Q: What does MACE-MPA-0 (machine-learned potential) give for Be6CdCaS8 (space group P-42m, no. 111)?
A: The lowest zone-center optical phonon frequency (negative if imaginary) is 71.28 cm-1.

Task: estimate the SevenNet-l3i5+D3(BJ) (machine-learned potential) result for ZnSiO3 (space group Imm2, no. 44).
Answer: lowest zone-center optical phonon frequency (negative if imaginary) 94.29 cm-1

Q: What does DFT-PBEsol give for VTaN2 (space group P-6m2, no. 187)?
A: The lowest zone-center optical phonon frequency (negative if imaginary) is 229.1 cm-1.

Task: estimate the DFT-r2SCAN result for Sr2ZrTiO6 (space group I4/m).
Answer: lowest zone-center optical phonon frequency (negative if imaginary) -29.93 cm-1, ε∞ (isotropic average) 4.841, zero-frequency electronic refractive index (directional average) 2.200 and birefringence n∥ − n⊥ relative to the optic axis 0.015

Task: estimate the MACE-MPA-0 (machine-learned potential) result for La2RuAlO6 (space group P4/mmm).
Answer: lowest zone-center optical phonon frequency (negative if imaginary) 18.16 cm-1

Q: What does MACE-MPA-0 (machine-learned potential) give for NbAlN2 (space group P-3m1) (-1.2% biaxial strain in the (0001) plane)?
A: The lowest zone-center optical phonon frequency (negative if imaginary) is 151.6 cm-1.

Q: What does MACE-MPA-0 (machine-learned potential) give for HfV4N5 (space group Immm)?
A: The lowest zone-center optical phonon frequency (negative if imaginary) is -98.23 cm-1.

Task: estimate the PET-MAD-S 1.6+D3(BJ) (machine-learned potential) result for B20 RuSi.
Answer: lowest zone-center optical phonon frequency (negative if imaginary) 135.2 cm-1

Q: What does DFT-PBE give for Sc2MgC2 (space group P-6m2, no. 187) (+1% biaxial strain in the (0001) plane, other dimensions held)?
A: The lowest zone-center optical phonon frequency (negative if imaginary) is 98.73 cm-1.

Task: estimate the DFT-PBE result for Nb2CN (space group Pmm2, no. 25).
Answer: lowest zone-center optical phonon frequency (negative if imaginary) 182.1 cm-1

Task: estimate the PET-MAD-S 1.6 (machine-learned potential) result for LuYP4C4 (space group P4/m, no. 83).
Answer: lowest zone-center optical phonon frequency (negative if imaginary) 69.92 cm-1

Task: estimate the PET-OMAD-S (machine-learned potential) result for Hg4SSe2Te (space group Cm).
Answer: lowest zone-center optical phonon frequency (negative if imaginary) 11.49 cm-1

Q: What does rVV10 give for ReSnS4 (space group P-6m2, no. 187)?
A: The lowest zone-center optical phonon frequency (negative if imaginary) is 26.60 cm-1.

Task: estimate the DFT (LDA) result for chalcopyrite MgSiN2.
Answer: lowest zone-center optical phonon frequency (negative if imaginary) 301.7 cm-1

Q: What does MACE-MPA-0 (machine-learned potential) give for WO3 (space group Cmcm, no. 63) (-3% uniaxial strain along [100])?
A: The lowest zone-center optical phonon frequency (negative if imaginary) is -84.74 cm-1.

Q: What does optB88-vdW give for tetragonal SnO (+2.4% biaxial strain in the (001) plane, other dimensions held)?
A: The lowest zone-center optical phonon frequency (negative if imaginary) is 103.5 cm-1.